{"compound": "aqueous [Ga(CH4N2O)(H2O)5]³⁺ ion", "system": "octahedral, singlet, ligand bound by 1 carbonyl O; ligand, in any protonation state: urea", "method": "B3LYP-D4/C-PCM with 12 explicit outer waters", "mean bond length from Ga to the ligand's carbonyl O [Å]": 1.974, "average gallium–water bond length [Å]": 2.006, "total number of HBs donated to the outer solvating waters": 10, "number of H-bonds accepted by the solute from the outer waters": 2}